Formula; Symmetry; Case; Functional; Remark; Result
hexagonal Y₃Au₂Cd₃; P6̄2m, #189; -; r2SCAN; -; atomic volume 24.0 A^3/atom
cubic UNi₄Sn; F4̄3m, #216; -; PBEsol; -; "near-E_F spin polarization 50.97 %; largest atomic spin magnetic moment 1.016 μ_B"
tetragonal GeS₂; I4̄2d, #122; -1% biaxial strain in the (100) plane; GLLB-SC; -; electron band mass 0.93 m_0
trigonal Ca₃STe₂; P3̄m1, #164; -; PBEsol; -; E_form -1.81 eV per atom
monoclinic Rb₂AsSiH; P2₁/m, #11; -; GW (G0W0 from r2SCAN); -; theoretical band gap E_g 1.60 eV
monoclinic Hf₄PdPtNi₂Si₄; Pm, #6; -; TASK; -; electron band mass 0.81 m_0
dhcp Al; P63/mmc; +0.75% biaxial strain in the (0001) plane; PBEsol; without LO-TO splitting; highest-frequency Γ mode without LO–TO splitting 323 1/cm
rhombohedral NaLi₅S₆; R32, #155; -; HSE06; -; theoretical band gap E_g 1.31 eV